{"formula": "MgPo", "sg": "F-43m, No. 216", "case": "type: rock salt", "xc": "the RPA on a second structure type (on r²SCAN's orbitals)", "relative energy of the rocksalt phase in the random-phase approximation [meV per atom]": 38, "abs(ΔE_RPA) relative to the B1 phase [meV per atom]": 38}
{"formula": "GaMn3RuSb5", "sg": "Cmmm, No. 65", "xc": "r²SCAN+rVV10", "ΔEf [eV/atom]": -0.07}